When t-HfO$_{2}$ (P42/nmc) (ε$_{xx}$ = ε$_{yy}$ = +3% referred to the polar phase's (011) plane, this phase's own lowest-energy orientation) is calculated with r2SCAN+rVV10 (remark: this method missed its lab check; the tetragonal cell is distorted, and is tetragonal only on average), the relative energy with respect to the ferroelectric Pca2_1 film is 54.7 meV per formula unit.